First-principles data

MgCo6Ge6 in P6/mmm
functional: DFT-PBEsol
density of states within about 0.4 eV of the Fermi level: 0.586 states/eV per atom

GeS2 in Pa-3
functional: r2SCAN+D3(BJ)
density of states within about 0.4 eV of the Fermi level: 0.319 states/eV per atom
energy relative to the I-42d structure: 416.8 meV/atom

HfMoCo2Si2 in Pmc2_1, +1.5% biaxial strain in the (001) plane
functional: DFT-PBEsol
density of states within about 0.4 eV of the Fermi level: 0.615 states/eV per atom

TaWMo2Se8 in P-6m2, -2.4% biaxial strain in the (0001) plane
functional: GFN1-xTB (tight binding)
density of states within about 0.4 eV of the Fermi level: 0.305 states/eV per atom
energy relative to the unstrained cell: 12.35 meV/atom
mean in-plane stress, positive in tension: -4.335 GPa